Computed values

r2SCAN+rVV10 gives BiNpCl₆ in R3̄ a me* (∥ ab) of 14 m_e and an electron effective mass me* along the c direction of 12 m_e.